| Compound | Symmetry | Case | Theory | Remark | Result |
|---|---|---|---|---|---|
| IGZO | P2/m | Si substitutional on Ga adjacent to a N substitutional on O, ordered Ga/Zn rows, defect charge +2, site: O, nearest neighbors: 2 × Ga at 1.90 Å, 2 × Zn at 1.99–2.34 Å | r²SCAN | such values missed their lab check, which had only other elements | initial-state In 3d binding-energy shift from the perfect crystal (one atom 4.1 Å from the defect's centre) 0.93 eV |
| P at the Ru/TiN coincidence phase boundary, (0001) plane of Ru against the Ti-terminated (111) plane of TiN | - | 1 solute per 1.01 nm², 16:13 surface unit cell match, twist angle 13.9°, TiN strain 0.3% and 0.3% | r²SCAN | this method missed its lab check; an idealized interface, with no sites tried inside the TiN; the conductor would break within itself first | Rice-Wang change in the work of separation per solute atom (negative if embrittling) (solute on the TiN fracture surface) -1.17 eV; change in the work of separation per area (solute on the TiN fracture surface) -0.18 J/m² |
| cubic lanthanum oxide | Ia-3 | Ge substitutional on La, Wyckoff 8a site, 6-fold coordinated by O, mean neighbour distance 2.45 Å | HSE | this method missed its lab check | highest stable charge 1 e; lowest stable charge -1 e |
| alpha-Al2O3 | R-3c | Ru migration by the interstitial mechanism, path: the lowest for long-range travel within one plane, charge +1 | r²SCAN | a rival form or path lies close; the supercell may bias an open shell's anisotropy; not checked against measurements | lowest principal value of the saddle's elastic dipole less the ground state's orientation average (positive if it expands the crystal) -2.3 eV; middle principal value of the saddle's elastic dipole less the ground state's orientation average (positive if it expands the crystal) 6.6 eV; highest principal value of the saddle's elastic dipole less the ground state's orientation average (positive if it expands the crystal) 14.7 eV |